Calculated properties

When one He atom in non-crystalline Na2Si2O5 (at one cell's bottleneck, in a ring of 2 Na, 4 Si and 6 O atoms, centred 1.56 Å from the nearest atom of the undisturbed glass, closest contact He to Na 2.22 Å) is calculated with r2SCAN+rVV10 (remark: a learned potential made the glass; bonds of the glass change), the hopping distance for the barrier crossing is 4.6 Å, the largest shift in position of a glass atom from before to after the hop is 0.4 Å, the energy barrier for that single jump from its higher-energy side at coarser settings is 0.46 eV and the single-jump Ea from the more stable side (coarser settings) is 0.59 eV.
When one H2O molecule in borosilicate glass (Si30B8O72 model, Si:B = 15:4) (at one cell's bottleneck, in a ring of 6 Si, 2 B and 8 O atoms, centred 2.18 Å from the nearest atom of the undisturbed glass, closest contact H to O 1.62 Å) is calculated with r2SCAN+rVV10 (remark: the glass is a bond-switching model), the hopping distance for the barrier crossing is 2.9 Å, the largest shift in position of a glass atom from before to after the hop is 0.5 Å, the energy barrier for that single jump from its higher-energy side at coarser settings is 0.13 eV and the single-jump Ea from the more stable side (coarser settings) is 0.85 eV.
When one triplet O2 molecule in non-crystalline TiSi2O6 (at one cell's bottleneck, in a ring of 2 Ti, 4 Si and 6 O atoms, centred 1.97 Å from the nearest atom of the undisturbed glass, closest contact O to O 2.52 Å) is calculated with r2SCAN+rVV10 (remark: a learned potential made the glass; the search can miss sites where the gas takes an electron or reacts), the hopping distance for the barrier crossing is 5.9 Å, the largest shift in position of a glass atom from before to after the hop is 0.5 Å, the energy barrier for that single jump from its higher-energy side at coarser settings is 0.30 eV and the single-jump Ea from the more stable side (coarser settings) is 0.98 eV.